{"compound": "pristine iridium (111) substrate", "system": "Co atom (bonded to 4 C, and to 2 Ir of the surface) of intact adsorbed dicobalt hexacarbonyl tert-butylacetylene, 0.63 nm⁻² coverage", "method": "r2SCAN ΔSCF on r2SCAN+rVV10 geometries", "remark": "not checked against measurements; partly dissociated, with a bond stretched by over 18%; at best metastable, as a reacted form is lower; less sure for a transition metal in a compound", "core-level Co 2p3/2 binding-energy shift (relative to Co bonded to 5 C and Co in gaseous CCTBA, after adding the adsorbate-free surface's work function) [eV]": -2.50, "initial-state part of the Co 2p3/2 shift (relative to Co bonded to 5 C and Co in gaseous CCTBA, after adding the adsorbate-free surface's work function) [eV]": -0.27, "final-state (screening) part of the Co 2p3/2 shift (relative to Co bonded to 5 C and Co in gaseous CCTBA, after adding the adsorbate-free surface's work function) [eV]": -2.23}
{"compound": "pristine cobalt (0001) substrate", "system": "surface Co atom (bonded to 9 Co, and to C and N of the adsorbate; 0.1 Å below the adsorbate-free surface's top heavy atom) beside intact adsorbed benzotriazole, 1.19 nm⁻² coverage", "method": "RPBE ΔSCF on r2SCAN+rVV10 geometries", "remark": "its lab check passed, but had no case like this; about the mean of a spin-split line", "Co 2p3/2 binding energy shift relative to the substrate peak [eV]": -0.24}
{"compound": "unpassivated germanium (100) in the p(2×2) tilted-dimer structure", "system": "Co atom (bonded to 7 C, and to Ge of the surface) of intact adsorbed CoCp(CO)2, 0.78 nm⁻² coverage", "method": "PBEsol ΔSCF on r2SCAN+rVV10 geometries", "remark": "not checked against measurements; less sure, as electrons probably drifted into a level that the hole pulls down; less sure for a transition metal in a compound", "Co 2p3/2 binding energy shift with respect to Co bonded to 7 C in gas-phase CoCp(CO)2 [eV]": -0.51}
{"compound": "bare CoSi2(111), ending in a Si-Co-Si trilayer", "system": "surface Co atom (bonded to 7 Si, and to Nb of the adsorbate; 0.6 Å below the adsorbate-free surface's top heavy atom; one of 3 alike) beside reacted NbCl5 (split into Cl3Nb (on Co and Si) and 2 × Cl (on Si)), coverage 0.91 per nm²", "method": "r2SCAN ΔSCF on r2SCAN+rVV10 geometries", "remark": "its lab check passed, but had no case like this; other products may be lower", "Co 2p3/2 binding energy shift relative to the substrate peak [eV]": -0.15, "Co 2p3/2 CLS in the initial-state approximation, relative to the substrate peak [eV]": 0.02, "ΔBE_final(Co 2p3/2) vs. substrate peak [eV]": -0.17}
{"compound": "clean (-111)-oriented monoclinic ZrO2 surface", "system": "Co atom (bonded to 5 C and Co; one of 2 alike) of intact adsorbed dicobalt hexacarbonyl tert-butylacetylene, 0.75 nm⁻² coverage", "method": "HSE06 ΔSCF on r2SCAN+rVV10 geometries", "remark": "not checked against measurements; at best metastable, as a reacted form is lower; less sure for a transition metal in a compound", "core-level Co 2p3/2 binding-energy shift (relative to Co bonded to 5 C and Co in gaseous CCTBA) [eV]": -1.18}
{"compound": "bare non-crystalline InGaZnO4", "system": "Co atom (bonded to 5 C and Co; one of 2 alike) of intact adsorbed dicobalt hexacarbonyl tert-butylacetylene, 0.86 nm⁻² coverage", "method": "HSE06 ΔSCF on r2SCAN+rVV10 geometries", "remark": "not checked against measurements; one small patch, and a learned potential made the glass; less sure for a transition metal in a compound", "core-level Co 2p3/2 binding-energy shift (relative to Co bonded to 5 C and Co in gaseous CCTBA) [eV]": -0.03}
{"compound": "bare Ti(0001)", "system": "Co atom (in C6H5CoO; bonded to 6 C, and to 3 Ti of the surface) of the adsorbed product of the step CoCp(CO)2 → Co(C5H5)(CO)* + CO*, coverage 0.84 per nm²", "method": "PBEsol ΔSCF on r2SCAN+rVV10 geometries", "remark": "not checked against measurements; the product may have lower forms; less sure for a transition metal in a compound", "core-level Co 2p3/2 binding-energy shift (relative to Co bonded to 7 C in gaseous CoCp(CO)2, after adding the adsorbate-free surface's work function) [eV]": -3.24}
{"compound": "pristine tungsten (110) substrate", "system": "Co atom (in C5H5Co; bonded to 5 C, and to 4 W of the surface) of the adsorbed product of the step CoCp2 → Co(C5H5)* + C5H5*, 0.88 nm⁻² coverage", "method": "PBEsol ΔSCF on r2SCAN+rVV10 geometries", "remark": "not checked against measurements; the product may have lower forms; less sure for a transition metal in a compound", "core-level Co 2p3/2 binding-energy shift (relative to Co bonded to 7 C in gaseous CoCp(CO)2, after adding the adsorbate-free surface's work function) [eV]": -2.78}